DFT results

Q: What does PBEsol give for Ti3Rh6SnGe2 (space group Immm)?
A: The formation energy per atom is -0.80 eV/atom.

Task: estimate the SevenNet-l3i5 (machine-learned potential) result for V3W2 (space group R-3m).
Answer: formation energy per atom -0.12 eV/atom

Task: estimate the r2SCAN result for CoNbRh2 (space group Ama2, #40).
Answer: formation energy per atom -0.35 eV/atom

Task: estimate the WC result for ordered Sn0.5Ge0.5S0.25Se0.75 (space group Cmmm, #65) (remark: doubtful: it includes the strain energy of another functional's geometry).
Answer: formation energy per atom -0.32 eV/atom

Q: What does MACE-MPA-0 (machine-learned potential) give for ordered CdGeAs1.5P0.5 (space group C2, #5)?
A: The formation energy per atom is -0.10 eV/atom.

Task: estimate the PBEsol result for YCo2P2 (space group P4/nmm).
Answer: formation energy per atom -1.13 eV/atom

Q: What does PET-OMat-S (machine-learned potential) give for Mn2ScTi (space group P4/mmm, #123)?
A: The formation energy per atom is -0.11 eV/atom.

Q: What does HSE06 give for Al4Fe3Mn (space group P4/mmm, #123) (remark: doubtful: it relaxed to a cell whose proportions differ from the given one's by over 8%)?
A: The formation energy per atom is -0.16 eV/atom.

Task: estimate the PET-OMat-S (machine-learned potential) result for GaGeP (space group P3m1, #156).
Answer: formation energy per atom -0.24 eV/atom

Q: What does WC give for As2In4NP (space group P-4m2, #115)?
A: The formation energy per atom is -0.07 eV/atom.

Experimentally, Fe2P (P-62m) has a formation enthalpy of -160.3 kJ/mol (298 K, relative to white phosphorus).
Task: estimate the AM05 result for diiron phosphide (space group I4/mcm, #140) (remark: doubtful: it includes the strain energy of another functional's geometry).
Answer: formation energy per atom -0.42 eV/atom

Q: What does PBEsol give for CsRb3Cd4O2Se4 (space group P1)?
A: The formation energy per atom is -1.01 eV/atom.

Q: What does PBEsol give for Se5Sn6Te (space group P-3m1, #164)?
A: The formation energy per atom is -0.42 eV/atom.

Q: What does optB88-vdW give for CoNi3Cu2 (space group P-3m1) (remark: doubtful: it includes the strain energy of another functional's geometry)?
A: The formation energy per atom is 0.05 eV/atom.

Task: estimate the r2SCAN result for ordered Hf0.25Zr0.75CoFeIn (space group P-43m, #215).
Answer: formation energy per atom -0.04 eV/atom

Q: What does r2SCAN give for As2Te (space group P-3m1, #164) (remark: doubtful: it includes the strain energy of another functional's geometry)?
A: The formation energy per atom is 0.06 eV/atom.

Q: What does PBEsol give for C5MoNbSi3 (space group P3m1, #156)?
A: The formation energy per atom is 0.05 eV/atom.

Q: What does r2SCAN give for AsPSr (space group Pna21, #33)?
A: The formation energy per atom is -0.79 eV/atom.

Task: estimate the r2SCAN result for C3Cr2Nb2 (space group C2/m, #12).
Answer: formation energy per atom -0.39 eV/atom

Q: What does vdW-DF-cx give for Ge2MnTe4 (space group R-3m, #166) (remark: doubtful: it includes the strain energy of another functional's geometry)?
A: The formation energy per atom is -0.11 eV/atom.

Task: estimate the PBEsol result for Ti2ZnZr2 (space group Cmmm, #65).
Answer: formation energy per atom -0.05 eV/atom

Q: What does MS-B86bl give for Sb4Se8Si (space group F-43m, #216)?
A: The formation energy per atom is -0.22 eV/atom.

Q: What does r2SCAN give for La2Ni9Sc (space group R-3m, #166)?
A: The formation energy per atom is -0.27 eV/atom.

Task: estimate the SevenNet-l3i5 (machine-learned potential) result for BaIrRhSn2 (space group P4/nmm, #129).
Answer: formation energy per atom -0.52 eV/atom

Task: estimate the HSE06 result for CaCuFeP2 (space group I-4m2, #119) (remark: not the ground state; doubtful: it includes the strain energy of another functional's geometry).
Answer: formation energy per atom -0.59 eV/atom

Task: estimate the r2SCAN result for Mn2Ni3 (space group I4/mmm, #139) (remark: not the ground state).
Answer: formation energy per atom -0.21 eV/atom

Task: estimate the SOGGA result for LaNiPtScZn4 (space group Amm2, #38) (remark: doubtful: it includes the strain energy of another functional's geometry).
Answer: formation energy per atom -0.45 eV/atom

Q: What does PBEsol give for In6AlGaP8 (space group Amm2)?
A: The formation energy per atom is -0.27 eV/atom.

Task: estimate the PBEsol result for AgNaIn2Se4 (space group I-42m).
Answer: formation energy per atom -0.54 eV/atom

Q: What does SevenNet-l3i5 (machine-learned potential) give for Ni2Pt5RhRu2 (space group R-3m, #166)?
A: The formation energy per atom is 0.06 eV/atom.

Task: estimate the PET-OMat-S (machine-learned potential) result for GeSc2S2Te2 (space group Pmm2).
Answer: formation energy per atom -0.99 eV/atom

Task: estimate the LDA result for BiP4S4Sb3 (space group P1, #1).
Answer: formation energy per atom -0.06 eV/atom